Simulation summary

formula	space group	system	functional	remark	result
orthorhombic Y3Sc2InN6	No. 65	-	SevenNet-0 (machine-learned potential)	-	lowest optical phonon at the zone centre (negative if imaginary) 109.7 cm⁻¹
Cd5SSe4	I-4	(100) surface, 14.3 Å film	HISS	-	electron affinity 4.7 eV
tetragonal YSc2Rh3	No. 123	neutral vacancy on the Rh sublattice (13-fold site), 24-atom host supercell, chemical potentials taken from the elemental phases	r²SCAN	-	formation energy 2.2 eV
orthorhombic LaPt3Al2	No. 63	neutral La-on-Al antisite defect, 24-atom host supercell, chemical potentials taken from the elemental phases	GGA-PBEsol	-	formation energy 1.7 eV
tetragonal Zr2Ag	No. 139	Pb substituting for Ag, 1-in-9 replacement	r²SCAN	-	substitution energy -0.2 eV
tetragonal Cs2PtCl4	No. 123	Ga substituting for Pt, 1-in-4 replacement	GGA-PBEsol	-	substitution energy -0.3 eV
monoclinic LaCu2F6	No. 12	-	HISS	-	magnetic moment 0.1 μB per atom
monoclinic Mn3Pd7	No. 12	(100) surface plane, 13.6 Å thick layer	GGA-PBEsol	not the ground state	magnetic moment 1.4 μB per atom
scheelite CaWO4	-	Sc substituting for W, 1-in-8 replacement	HSE	-	lattice constant a 5.287 Å; lattice constant c 11.42 Å; mean distance from the doped site to its 4 nearest neighbours 1.991 Å; change in volume per atom 1.065 %
tetragonal V4Al5	No. 139	-	PET-OMat-S (machine-learned potential)	-	shear modulus (Hill average) 55.60 GPa; Young's modulus (Hill average) 145.9 GPa; elastic constant C11 230.9 GPa; elastic constant C12 55.66 GPa; elastic constant C13 104.2 GPa; elastic constant C33 175.5 GPa
monoclinic NbW3S8	No. 6	isolated sheet, 2-layer stack	r2SCAN+D3(BJ)	-	work function 5.9 eV
cubic TiNb2V	No. 216	(110) surface plane, 9.0 Å thick layer	GGA-PBEsol	-	work function 4.5 eV
La2PdAl2	C2/m	-	GGA-PBEsol	-	elastic Debye temperature 219.8 K
cubic Sc6SnGeN	No. 216	-	BEEF-vdW	-	density of states within about 0.4 eV of the Fermi level 1.087 states/eV per atom; energy of mixing from Sc6Sn2N and Sc6Ge2N in the Fm-3m structure 9.321 meV/atom
orthorhombic TbSeO3Cl	No. 62	-	SevenNet-0 (machine-learned potential)	-	formation energy -2.1 eV per atom
monoclinic Pb3Zn2S5	No. 8	neutral vacancy on the S sublattice (site 1 of 5), 30-atom host supercell, chemical potentials taken from the elemental phases	r²SCAN	-	formation energy 3.8 eV